β-gallium sesquioxide; DFT-PBEsol; energy difference ΔE with respect to the R-3c phase: -8.70 meV per atom
carbon dioxide (Cmce, no. 64); r2SCAN+rVV10; energy difference ΔE with respect to the R-3c phase: -1.72 meV per atom
carbon diselenide (Pa-3, no. 205); vdW-DF2; energy difference ΔE with respect to the R-3c phase: 964.3 meV per atom
NiLaO3 (Pm-3m, no. 221); MACE-MPA-0 (machine-learned potential); energy difference ΔE with respect to the R-3c phase: 38.51 meV per atom
Ag2F3 (P4/mmm, no. 123); PET-MAD-S 1.6 (machine-learned potential); energy difference ΔE with respect to the R-3c phase: 73.59 meV per atom